PBE predicts that the (11-20) surface of CdMgTe2 (P3m1) (7.0 Å film) has a γ_surf of 0.24 J m-2.
PBE gives the (001) face of karrooite (magnesium dititanate) (Cmcm, no. 63) (15.0 Å slab) (remark: doubtful: it includes the strain energy of another functional's geometry) a γ_surf of 1.05 J m-2.
EAM (force field) gives the (110) face of Fe2CoNi (P4/mmm, no. 123) (6.8 Å slab) a γ_surf of 1.76 J m-2.
PET-OMat-S (machine-learned potential) gives the (11-20) surface of CdHgSSe (R3m) (4.2 Å film) a γ_surf of 0.16 J m-2.